DFT (PBEsol) predicts that the barium aluminum zirconium oxide BaAl2ZrO6 (#155) (on the lattice of BaAl2TiO6) has a hole mass (harmonic mean over directions) of 0.956 m_e.
TASK gives MnLi2SiTe4 (I-42m) (remark: doubtful) a hole mass (harmonic mean over directions) of 0.477 m_e.
rVV10 gives CS2 (#136) (at 2 GPa) (remark: doubtful) a hole mass (harmonic mean over directions) of 0.737 m_e.
PBEsol+D3 gives Sr2BiSbO6 (#148) a hole mass (harmonic mean over directions) of 1.250 m_e.
r2SCAN meta-GGA gives K2TeI2Br2 (#136) (remark: doubtful) a hole mass (harmonic mean over directions) of 3.129 m_e.
rVV10 predicts that the zirconium platinum sulfide ZrPtS4 (#2) has a hole mass (harmonic mean over directions) of 0.931 m_e and an energy relative to the P2/m order of -32.63 meV/atom.
r2SCAN meta-GGA gives double perovskite Cs2NaYbCl6 (remark: doubtful) a hole mass (harmonic mean over directions) of 1.756 m_e.
SCC-DFTB+LJ (tight binding) predicts that C31H19N3 (#9) (at 3 GPa) (remark: doubtful) has a hole mass (harmonic mean over directions) of 8.108 m_e.
r2SCAN+D3(BJ) gives the scandium sulfide Sc2S3 (#70) (+1.2% biaxial strain in the (001) plane) a hole mass (harmonic mean over directions) of 0.444 m_e, an energy relative to the unstrained cell of 2.506 meV/atom and a mean in-plane stress, positive in tension of 1.571 GPa.
DFT (PBEsol) gives ordered In0.75Ga0.25P (#38) (+1.5% biaxial strain in the (001) plane) a hole mass (harmonic mean over directions) of 0.146 m_e, an energy relative to the unstrained cell of 3.125 meV/atom and a mean in-plane stress, positive in tension of 1.397 GPa.
rVV10 predicts that C4H5N3Te (P-1) (remark: doubtful) has a hole mass (harmonic mean over directions) of 2.366 m_e.
DFT (PBEsol) predicts that Ba2Pd2TeSeO12 (#5) has a hole mass (harmonic mean over directions) of 3.349 m_e, a shear modulus (Hill average) of 41.46 GPa, a Young's modulus (Hill average) of 109.5 GPa, a Poisson's ratio (Hill average) of 0.321 and a longitudinal speed of sound in a polycrystal of 5.300 km/s.
r2SCAN meta-GGA predicts that MgPb3TeSe3 (#6) has a hole mass (harmonic mean over directions) of 0.117 m_e.
rev-vdW-DF2 gives CdClI (#12) a hole mass (harmonic mean over directions) of 0.852 m_e, a shear modulus (Hill average) of 7.22 GPa, a Young's modulus (Hill average) of 19.19 GPa and a Poisson's ratio (Hill average) of 0.329.
DFT (PBEsol) gives TiSn3S7Se (#160) (+2% uniaxial strain along [0001]) (remark: doubtful) a hole mass (harmonic mean over directions) of 0.848 m_e.
DFT-LDA gives the hafnium tungsten selenide HfW2Se8 (#164) a hole mass (harmonic mean over directions) of 0.490 m_e.
r2SCAN meta-GGA predicts that the indium gallium aluminum antimonide In2Ga2Al3Sb7 (#160) (remark: doubtful: the gap is so narrow that the bands may be inverted) has a hole mass (harmonic mean over directions) of 0.085 m_e.
MGGAC predicts that ordered In0.5Al0.5P0.5As0.5 (#156) (+1.5% uniaxial strain along [1-100]) has a hole mass (harmonic mean over directions) of 0.326 m_e.
DFT (PBEsol) predicts that HgGa4As4S (#160) (-2.4% biaxial strain in the (10-10) plane) has a hole mass (harmonic mean over directions) of 0.080 m_e, an energy relative to the unstrained cell of 12.19 meV/atom and a mean in-plane stress, positive in tension of -3.482 GPa.
DFT (PBEsol) gives thortveitite-type Lu2Si2O7 (at 4.5 GPa) a hole mass (harmonic mean over directions) of 2.570 m_e.
r2SCAN meta-GGA predicts that the aluminum silver molybdenum oxide AlAgMo2O8 (#164) (on the lattice of ScAgMo2O8) (remark: doubtful) has a hole mass (harmonic mean over directions) of 6.663 m_e.
HSE06+D3 gives SbAlI6 (#12) (remark: doubtful) a hole mass (harmonic mean over directions) of 1.839 m_e.
LAK gives In4GaBN6 (#143) a hole mass (harmonic mean over directions) of 0.289 m_e.
HSE06 hybrid DFT predicts that ordered Sn1.5Si1.5N4 (#5) (+1.5% uniaxial strain along [001], other dimensions held) (remark: doubtful) has a hole mass (harmonic mean over directions) of 1.547 m_e.
MGGAC gives the hafnium tin oxide HfSnO4 (#164) a hole mass (harmonic mean over directions) of 3.071 m_e.
HSE03 predicts that a two-dimensional structure of PbFI (remark: doubtful) has a hole mass (harmonic mean over directions) of 0.480 m_e.
r2SCAN meta-GGA predicts that Ca3Al3Ge2NbO14 (P321) (on the lattice of Ca3Al3Si2NbO14) (remark: doubtful) has a hole mass (harmonic mean over directions) of 2.568 m_e.
r2SCAN meta-GGA gives ordered PbHf0.5Zr0.5O3 (#225) (remark: doubtful) a hole mass (harmonic mean over directions) of 0.776 m_e.
mBEEF gives the magnesium silver scandium selenide MgAgScSe3 (#8) (remark: doubtful) a hole mass (harmonic mean over directions) of 1.361 m_e.
AM05 predicts that ordered SrSn0.5Ge0.5P2 (#82) has a hole mass (harmonic mean over directions) of 0.297 m_e.
r2SCAN+D3(BJ) gives C5H5ClIN (P21/m) (-2.25% uniaxial strain along [001], other dimensions held) a hole mass (harmonic mean over directions) of 3.116 m_e.
MVS predicts that HgTl2PbBr4 (C2/m) (-1.5% biaxial strain in the (100) plane, other dimensions held) has a hole mass (harmonic mean over directions) of 0.433 m_e.